Simulation summary

1. (2×1)-reconstructed Si(100) surface with each dimer atom capped by a single H, band of the wag of CH2 bonded to C and Si (mixed with the rock of CH3 bonded to C; one mode per cell) at the reacting site after the step Si-H* + Si(nPr)(OMe)3 → Si-Si(nPr)(OMe)2* + MeOH, in-plane cell area of 1.2 nm²: r2SCAN+rVV10 (remark: the product may have lower forms) contribution of the assigned motion to the band 65 %
2. α-cristobalite SiO₂(101) surface with 4.9 single silanol groups per nm², band of the skeletal bend at N bonded to two C and Hf (mixed with the skeletal bend at Hf bonded to three N and two O; the lower in wavenumber of 2 such; 2 modes per cell) at the reacting site after the step O-H* + Hf(NEtMe)4 → O-Hf(NEtMe)3* + HNEtMe, in-plane cell area of 1.6 nm²: r2SCAN+rVV10 (remark: the product may have lower forms; less sure, as it couples to atoms that were held) contribution of the assigned motion to the band 44 %
3. (0001) surface of β-Si₃N₄ bearing 6.0 NH₂ and 6.0 NH per square nanometer, band of the rock of CH3 bonded to N (mixed with the antisymmetric Hf-N stretch of N bonded to two C and Hf; the 3rd highest in wavenumber of 3 such; 2 modes per cell) at the reacting site after the step N-H* + Hf(NMe2)4 → N-Hf(NMe2)3* + HNMe2, in-plane cell area of 1.5 nm²: r2SCAN+rVV10 (remark: the product may have lower forms) contribution of the assigned motion to the band 33 %